DFT results

We ran PBE on the Hf₂Zr₂N₃ (11-20) surface [R3m, no. 160] (8.1-Å-thick slab) and found that its surface energy σ is 2.25 J m⁻².
When AgAl [P-6m2, no. 187] is calculated with PBE, the lattice constant a is 2.980 Å, the c is 4.405 Å, the mass per unit volume is 6.608 g/cm3, the average nearest-neighbor distance is 2.795 Å and the shortest interatomic distance is 2.795 Å.
When the BaHfZn₂ (110) surface [P4/mmm, no. 123] (9.9-Å-thick slab) is calculated with rev-vdW-DF2, the mean density of states in a window of roughly ±0.2 eV centred on E_F is 0.842 states/eV per atom.
When Cs2GeI6 [Fm-3m] is calculated with PBEsol, the lattice constant a is 11.32 Å, the mass per unit volume is 5.032 g/cm3, the average nearest-neighbor distance is 3.043 Å and the shortest interatomic distance is 2.768 Å.
When Ni₂GaAl₂ [P3m1, no. 156] is calculated with SevenNet-0 (machine-learned potential), the Voigt–Reuss–Hill shear modulus is 39.39 GPa, the Young's modulus (Voigt–Reuss–Hill average) is 107.5 GPa, the C11 is 180.5 GPa, the C12 is 105.6 GPa, the C13 is 96.49 GPa and the C33 is 231.3 GPa.
We ran PW91 on TiSiC₂ [R3m, no. 160] (remark: doubtful: it includes the strain energy of another functional's geometry) and found that its heat of formation is -0.13 eV/atom.
We ran PBEsol on La substituting for Y in Y2NP [R-3m] (1 in 14) and found that its mean density of states in a window of roughly ±0.4 eV centred on E_F is 0.160 states/eV per atom.
When BaPbTi₂O₆ [R3m, no. 160] is calculated with PBEsol, the ε_s is 165.0.
We ran LDA on the Co₂Ni (0001) surface [P-3m1, no. 164] (6.0-Å-thick slab) (remark: doubtful: it includes the strain energy of another functional's geometry) and found that its surface energy σ is 2.93 J m⁻².
We ran PBEsol+D3(BJ) on aluminum at the germanium position in β-trigermanium tetranitride [P6₃/m, no. 176] (1 out of 12) (remark: doubtful) and found that its calculated largest gap near E_F is 1.784 eV.
We ran vdW-DF-cx on the VMo₄ (010) surface [Fmmm, no. 69] (6.7-Å-thick slab) (remark: doubtful: it includes the strain energy of another functional's geometry) and found that its surface energy σ is 3.49 J m⁻².
We ran PBEsol on ordered Sn₀.₂₅Ge₀.₇₅F₂ [C2, no. 5] and found that its m_h* (harmonic average over directions) is 1.918 m0 and its ΔH_mix relative to SnF₂ (P41212) and GeF₂ (P41212) is -4.546 meV per atom.
We ran rSCAN on neutral antisite titanium on the hafnium sublattice in HfTiCO [R3m, no. 160] (28-atom supercell) and found that its mean density of states in a window of roughly ±0.4 eV centred on E_F is 0.366 states/eV per atom.
We ran PBE on a neutral Ti vacancy (site 2 of 2) in a sheet of Ti2N2ClBr (24-atom cell) (remark: doubtful: the moment doesn't fit the electron count, so bands are partly filled on this k-mesh) and found that its total magnetization of the cell is 3.523 μ_B and its maximum local spin moment is 0.445 μ_B.
We ran RPBE on the anatase-type zirconium(IV) oxide (110) surface (5.6-Å-thick slab) and found that its electron affinity χ is 2.51 eV. Measurements on ZrO2 (phase not stated) find an electron affinity of 2.4 eV.
When Mg substituting for Zn in CaZn2As2 [P-3m1] (1 in 12) is calculated with HSE06@PBE, the calculated largest gap near E_F is 1.220 eV and the calculated E_LUMO − E_HOMO is 1.220 eV.
When a neutral indium-site vacancy in ScInCS [P3m1, no. 156] (36-atom supercell) is calculated with r²SCAN, the total magnetization of the cell is 1 μ_B and the maximum local spin moment is 0.125 μ_B.
We ran PBE on neutral antisite magnesium on the zinc sublattice in ordered Mg₀.₇₅Zn₀.₂₅O [R-3m, no. 166] (32-atom host supercell, chemical potentials taken from the elemental phases) and found that its formation energy is -2.88 eV.
When a neutral Ge interstitial in PbGe7 [P3m1] (32-atom cell) is calculated with PBE (remark: doubtful: the result may have an error that comes from the set-up or the analysis), the maximum host-atom displacement is 3.967 Å.
We ran HSE06 on an atomically thin sheet of titanium disulphide [P6₃/mmc, no. 194] (2-layer-thick film) and found that its VBM depth below vacuum is 7.09 eV.
When Sn₅PbS₄Se₂ [Amm2, no. 38] is calculated with MACE-MPA-0 (machine-learned potential), the heat of formation is -0.43 eV/atom.
When tetragonal WSi2 [I4/mmm] is calculated with PBEsol, the mean density of states in a window of roughly ±0.2 eV centred on E_F is 0.087 states/eV per atom.
We ran PBE+D4 on a neutral arsenic-site vacancy (next to 2 Ga and 2 In) in InGa₂As₃ [Cm, no. 8] (30-atom supercell) and found that its calculated largest gap near E_F is 0.470 eV and its calculated E_LUMO − E_HOMO is 0.000 eV.
When the (100) surface of ThFe2CSi [Cmcm] (5.8 Å film) is calculated with MACE-MPA-0 (machine-learned potential), the surface energy σ is 1.88 J m⁻².